Compound, Case, Functional, Remark, HOMO level of the slab before the etch step (E_vac = 0) [eV], Slab LUMO energy vs. vacuum before the reaction step [eV], Vacuum-referenced energy of the slab's highest occupied state after reaction and desorption of any volatile product [eV], "E_LUMO − E_vac of the slab (after the step, any gaseous product desorbed) [eV]"
low-cristobalite SiO2(101) carrying 4.9 single silanol (≡Si–OH) sites per nm², "etch step (*O)GeF3 + HF(g) → *OH + GeF4(g) (HF breaking the last Ge-O back bond; once the site has reacted with 2 HF; Ge in place of the reacting Si atom; the site also has a dative bond to *OH), cell area 1.63 nm²", r2SCAN+rVV10, the reference surface relaxed to a lower form, -8.26, -2.40, -8.02, -1.41
(111) surface of silicon with every outermost atom terminated by a single hydrogen atom, "etch step (*Si)GeH3 + HF(g) + H2O(g) → *SiH + GeH3F(g) + H2O(g) (HF breaking the last Ge-Si back bond, with H2O as the proton's relay), cell area 1.15 nm²", r2SCAN+rVV10, "its k-points omit Γ, so the gap may be too wide", -5.06, -3.62, -5.05, -3.62